Calculated properties

Calculations on Ti4Al2CO [P-3m1, trigonal] with r2SCAN yield a C_abs/V of a small sphere in water (400–700 nm) of 16 μm²/μm³ and a C_abs/V of a small sphere in water (700–1350 nm) of 5.2 μm²/μm³.